{"compound": "In3Th", "space_group": "Pm-3m, #221", "method": "r²SCAN", "elastic constant (C11) [GPa]": 108, "elastic constant (C12) [GPa]": 53.6, "elastic constant (C44) [GPa]": 41.6}
{"compound": "BiLi3S3", "space_group": "R-3, #148", "method": "r2SCAN shifted to the HSE06 gap+SOC", "calculated onset above band gap [eV]": 0.14, "onset of direct absorption at 10 per μm [eV]": 2.64, "direct absorption at 589 nm [per μm]": 0.00, "efficiency of an ideal solar cell 0.5 μm thick by direct absorption [%]": 13.5}
{"compound": "RhAgF6", "space_group": "P-1, #2", "method": "r²SCAN", "effective density of valence states at 300 K [per cm³]": 1.6e+20, "distance to the next valence band of its spin [eV]": 0.19, "distance to the valence top of the other spin [eV]": 0.33}
{"compound": "AlMgLa3S7", "space_group": "P6_3, #173", "method": "r²SCAN", "field gradient Vzz (La) [×10²¹ V/m²]": 10.3, "field gradient's asymmetry (La)": 0.87, "quadrupole coupling size (La) [MHz]": 51.3, "highest NQR line (La) [MHz]": 10.1, "field gradient Vzz (Mg) [×10²¹ V/m²]": -0.089, "field gradient's asymmetry (Mg)": 0.00}